Simulation summary

one excess Ag atom in methyl-terminated silicate glass (SiCOH) having 2 methyl groups per 3 Si atoms, net charge +1, Fermi energy at midgap, cell average over ground-state sites | PBEsol on r2SCAN geometries (remark: not checked against measurements; the glass is a bond-switching model) | dissolution energy relative to bulk Ag: 2.28 eV | solution energy relative to a free Ag atom: -0.81 eV
w-ZnO:Ca with Ca at 8.33% of cation sites, (0001) thin film, +2% epitaxial strain, one Zn44Ca4O48 SQS supercell, lowest unconstrained path found for ferroelectric switching of 48 f.u. | DFT-LDA (remark: not checked against measurements) | ferroelectric switching energy barrier: 48.1 meV per formula unit
α-quartz SiO2(10-10) with 7.6 vicinal silanols per nm², etch step (*O)2SiF2 + Cl2(g) → (*O)SiClF2 + *OCl (Cl2 breaking the Si-O back bond; once the site has reacted with 1 HF), 1.31 nm² cell | transition-state theory on HSE06-D3(BJ)//r2SCAN+rVV10 with a CCSD(T) cluster correction (remark: r2SCAN+rVV10 missed its lab check on barriers; a lower path may exist) | log10 of the forward rate per vacant site (s⁻¹) from the gas at a reactant partial pressure of 1 Torr and 25 °C: -56.0 | log10 of the forward rate per vacant site (s⁻¹) from the gas at a reactant partial pressure of 1 Torr and 250 °C: -31.1 | log10 of the forward rate per vacant site (s⁻¹) from the gas at a reactant partial pressure of 1 Torr and 600 °C: -17.6 | log10 of the forward rate constant (s⁻¹) at 25 °C, starting from the adsorbed reactant: -50.9 | log10 of the forward rate constant (s⁻¹) at 250 °C, starting from the adsorbed reactant: -24.0 | log10 of the forward rate constant (s⁻¹) at 600 °C, starting from the adsorbed reactant: -9.7
near-interface V_Al, SiO2 on the polar faces of Al0.25Ga0.75N, interface 2: N-polar Al0.25Ga0.75N(000-1) against SiO2, site 3.9 Å into Al0.25Ga0.75N with 4 N neighbours | HSE (remark: one site in one model; the defect moves or rebonds away from this site; not converged with the cell's size; this method missed its lab check) | E(+3/0) − EV, with EV of amorphous SiO2: 1.98 eV | CTL (+3/0) depth below the a-SiO2 CBM: 5.50 eV
ZrSiO4 (I41/amd, tetragonal), Zr vacancy, charge -1, spin 1/2, about C1 symmetry, nucleus: Zr with 8 O at 2.11 to 2.29 Å, 4.22 Å from the atom with the most spin | r2SCAN on HSE06 geometries (remark: this charge is never the stable one; the state is in doubt; the isotropic part lacks core polarization; in a test radical the isotropic part was over 25% off the all-electron value) | ⁹¹Zr anisotropic hyperfine coupling constant b (A∥ = a + 2b): -0.17 MHz
amorphous Ga-Zn-O with Ga:Zn = 1:2, H atom (of a hydroxyl; nearest O at 0.969 and 2.35 Å; its O has Zn at 1.94 Å (which has 4 O), Zn at 2.05 Å (4 O), Zn at 2.25 Å (3 O)) at interstitial H (charge -1; as a hydroxyl; nearest metals Zn at 2.3 Å, Zn at 2.4 Å, Zn at 2.4 Å, Zn at 2.7 Å and Ga at 2.9 Å) | LAK on r2SCAN geometries (remark: such values missed their lab check, which had only other elements; a learned potential made the glass; it may ionize in a larger cell; metals trap two of the electrons, and in HSE06 such forms are almost never as stable as charge +1; includes a lasting rearrangement of the glass) | NQCC C_Q for ²H: 0.291 MHz | asymmetry ηQ of the quadrupole coupling tensor: 0.05
amorphous In-Ga-O with In:Ga = 3:1, Ga atom (bonded to 4 O at 1.83 to 1.93 Å), defect-free quenched configuration #7 | LAK on r2SCAN geometries (remark: such values missed their lab check; a learned potential made the glass; the sign means little, as η is near 1) | nuclear quadrupole coupling constant C_Q of ⁷¹Ga: -17.1 MHz
Ru(0001), with a quarter layer of O in hcp hollows (2×2), band of the rock of CH3 bonded to Si (mixed with the antisymmetric Si-C stretch of CH3 bonded to Si; the 3rd highest in wavenumber of 3 such; 3 modes per cell) at the reacting site after the step SiMe3(NMe2) → SiMe3* + NMe2*, 1.0 nm² cell | r2SCAN+rVV10 (remark: the product may have lower forms) | relative contribution of the named vibration to the band: 67 %
monoclinic HfO2, vacancy–vacancy complex (V_Hf–V_O), 3-fold Hf-coordinated O site, mean distance 2.08 Å, total magnetic moment 0 μB for q = 0 and 1 μB for q = -1, metastable configuration for q = 0 | DD-r2SCAN (remark: a lower electronic state was found; one charge is never the lowest (negative U); one vibration describes it poorly; such values missed their lab check) | Huang–Rhys factor in charge state 0, starting from the geometry of charge state -1: 37 | effective phonon frequency ħΩ for charge state 0 in the 0/-1 configuration coordinate diagram: 80 meV | Huang–Rhys factor in charge state -1, starting from the geometry of charge state 0: 120 | effective phonon frequency ħΩ for charge state -1 in the 0/-1 configuration coordinate diagram: 33 meV
amorphous Ga-Zn-O with Ga:Zn = 2:1, O atom (bonded to 2 Ga and 1 Zn; 3.45 Å from the defect) at interstitial H (charge -1; as a hydroxyl; nearest metals Ga at 2.5 Å, Zn at 2.5 Å, Zn at 2.5 Å, Zn at 2.6 Å and Ga at 2.7 Å) | r²SCAN (remark: such values missed their lab check; a learned potential made the glass; metals trap two of the electrons; includes a lasting rearrangement of the glass) | nuclear quadrupole coupling constant C_Q of ¹⁷O: 5.35 MHz | asymmetry ηQ of the quadrupole coupling tensor: 0.57
gaseous SeH(CF3), name: hydrido(trifluoromethyl)selenium | binary-encounter-Bethe (BEB) theory on Hartree-Fock orbitals with an ωB97M-V threshold (remark: this method missed its lab check) | σ_max (total electron-impact ionization): 7.92 Å²
CHCCHCHO* + O* → CHCCHCO* + OH* on Rh(100) | optB88-vdW//rev-vdW-DF2 (remark: the same calculation in rev-vdW-DF2 missed its lab check) | activation barrier with respect to the separately adsorbed reactants: 1.45 eV